Simulation summary

optB88-vdW//r2SCAN+rVV10 run on bare TiN(100), reaction Hf(OiPr)4 → C12H27HfO4* + H* (by C-H scission, on the surface's metal atoms; Hf(OiPr)4 = tetraisopropoxohafnium), 1.78 nm² cell (remark: r2SCAN+rVV10 missed its lab check on barriers) finished: activation barrier (from the adsorbed state) = 1.85 eV, transition-state energy (relative to the separated reactants) = -2.00 eV
RPBE on rescaled r2SCAN geometries run on Cu (Fm-3m), free-standing 1.24 nm thick (111) film, 6 atomic layers, with 9 O atoms/nm² adsorbed in an ordered layer on the top face, 300 K, current along [10-1] (remark: not checked against measurements; functionals differ widely on its moments) finished: ballistic conductance per width = 11.9 G₀/nm, ballistic conductance per cross-sectional area = 0.723 ×10¹⁵ S/m², ratio to the bulk's ballistic conductance per area = 0.646, ratio to the bulk's conductivity (at the same constant relaxation time) = 0.443, ratio to the clean film's ballistic conductance (along the same crystal direction) = 0.633
optB88-vdW//r2SCAN+rVV10 run on a-Si3N4 with 4.3 NH2/nm² and 4.3 NH/nm², MoO2Cl2 adsorbed on a full inhibitor layer of butanoic acid (bound by nPrCOOH + NH2* → C4H7O2* + NH3; 4.3 per nm²), less one molecule per cell,, 1.16 nm² supercell (remark: not checked against measurements; one patch of a glass that a learned potential made; the slab has a lower form) finished: molecular adsorption energy (negative if bound) = -0.88 eV
optB86b-vdW on r2SCAN geometries run on Ta2N (P-31m, no. 162), vacancy-mediated migration of molybdenum, substituting for Ta, as a complex with a vacant Ta site (remark: the same calculation in r2SCAN missed its lab check) finished: activation energy of diffusion at a fixed vacancy concentration = 3.32 eV